Br6IrPbRb in No. 163 by r2SCAN+rVV10 -> electric field gradient Vzz at Rb -0.93 ×10²¹ V/m², asymmetry parameter η of the Rb EFG tensor 0.00, Rb NQCC (absolute value) 3.01 MHz, highest ν_NQR(Rb) 1.51 MHz, electric field gradient Vzz at Pb 14.6 ×10²¹ V/m², asymmetry parameter η of the Pb EFG tensor 0.00
Ge3Mg2Ni2 in No. 12 by r2SCAN meta-GGA -> real dielectric function ε1(633 nm) -2.2, imaginary part of the dielectric function at 633 nm 20
CPdV2 in No. 194 by r2SCAN meta-GGA -> electric field gradient Vzz at V 1.19 ×10²¹ V/m², asymmetry parameter η of the V EFG tensor 0.00, V NQCC (absolute value) 1.49 MHz, highest ν_NQR(V) 0.320 MHz, electric field gradient Vzz at Pd 2.98 ×10²¹ V/m², asymmetry parameter η of the Pd EFG tensor 0.00
AuSnV2 in No. 139 by r2SCAN meta-GGA -> number of electrons in occupied 5p states per Sn atom 3.2, centroid of the occupied Sn 5p PDOS (EF = 0) -3.97 eV
Ca3N2Sn2 in No. 139 by r2SCAN meta-GGA -> imaginary part of the interband dielectric function at 0.5 eV 38, imaginary part of the interband dielectric function at 0.75 eV 17, imaginary part of the interband dielectric function at 1 eV 13, imaginary part of the interband dielectric function at 1.25 eV 6.7, imaginary part of the interband dielectric function at 1.5 eV 4.0, imaginary part of the interband dielectric function at 2 eV 4.0
B7Co4Ta3 in No. 63 by r2SCAN meta-GGA -> number of electrons in occupied 5d states per Ta atom 3.9, centroid of the occupied Ta 5d PDOS (EF = 0) -4.03 eV, number of electrons in occupied 3d states per Co atom 7.8, centroid of the occupied Co 3d PDOS (EF = 0) -2.47 eV, number of electrons in occupied 2p states per B atom 2.6, centroid of the occupied B 2p PDOS (EF = 0) -5.38 eV
AcSCl in P21/c by r2SCAN+rVV10 -> calculated Eg^dir (with SOC) 3.84 eV
NbVO4 in P2/c by r2SCAN+U -> E_form -2.84 eV/atom
ordered TiGa0.2Al0.8 in No. 123 by r2SCAN meta-GGA -> mean Bader atomic volume of titanium 12.8 Å3, mean Bader atomic volume of gallium 19.1 Å3, mean Bader atomic volume of aluminum 19.1 Å3
GeRu2Sb in No. 26 by r2SCAN meta-GGA -> worst-axis ρ0λ 86.6 ×10⁻¹⁶ Ω m²
PdRh in No. 166 by r2SCAN meta-GGA -> mean atoms-in-molecules (AIM) charge on Rh 0.05 e, mean atoms-in-molecules (AIM) charge on Pd -0.05 e
Ba2Se4Ti in No. 139 by r2SCAN+rVV10 -> elastic stiffness C11 99.6 GPa, elastic stiffness C12 35.1 GPa, elastic stiffness C13 30.4 GPa, elastic stiffness C33 100 GPa, elastic stiffness C44 19.7 GPa, elastic stiffness C66 28.2 GPa
BCs2HO2 in No. 36 by r2SCAN meta-GGA -> electron effective mass along the b axis 1.1 m_0, electron effective mass along the c axis 1.6 m_0, conduction-band effective mass along a 2.3 m_0
Ag4PdSr in No. 187 by r2SCAN meta-GGA -> bulk modulus B0 80 GPa
Zr2In in C2/m by r2SCAN meta-GGA -> mean atoms-in-molecules (AIM) charge on Zr 0.58 e, mean atoms-in-molecules (AIM) charge on In -1.04 e
GaRu2V in No. 123 by r2SCAN meta-GGA -> mean interband ε″ (800–2500 nm) 18